DFT results

## aqueous reaction Si(NH₂)₃-NH₂ + F⁻ (Si–N cleavage, SiN_x cluster model), associative path, 1 extra explicit water, 1 M etchant
ωB97M-V/C-PCM//B3LYP-D4 results
remark: this method missed its lab check; the change with temperature is unreliable; with so few waters the barrier may be far off; ωB97M-V's Si-N barriers are far below those from measured etch rates
per-bond log10 TST rate (rate in s⁻¹) for 1 M etchant at T = 80 °C: 1.3

## SiH₂CH₃* on (CH₃)₃CN-precovered Si-terminated t-MoSi₂(112) (2.4 (CH₃)₃CN per nm²), 1.65 nm² of surface per periodic cell
rev-vdW-DF2 results
remark: this method missed its lab check on clean surfaces
formation energy relative to CH₄(g), SiH₄(g) and H₂(g): -0.07 eV

## OH on F-terminated TiN(111), with a full F layer occupying the next N layer's sites, non-dissociative adsorption, θ = 1.08 nm⁻²
r2SCAN+rVV10 results
remark: an idealized termination; at best metastable, as a reacted form is lower in r2SCAN+rVV10; a bond of the surface opens
Bader net charge on the adsorbed molecule or its fragments: -0.70 e
work function change upon adsorption: -0.03 eV
magnitude of the net Hirshfeld spin moment on the adsorbate: 0.00 μ_B

## intermetallic Pt₂Al₃ [P3̄m1], freestanding 0.42-nm-thick (011̄2)-oriented thin film, conduction along [21̄1̄0] at 300 K, 6 atomic planes thick
PBEsol on rescaled r2SCAN geometries results
remark: not checked against measurements
width-normalised Sharvin conductance G_Sh/W: 4.43 G₀/nm
specific ballistic conductance G_b/A: 0.812 ×10¹⁵ S/m²
ballistic conductance per unit area relative to bulk: 1.67
conductivity relative to bulk at the same constant relaxation time: 1.22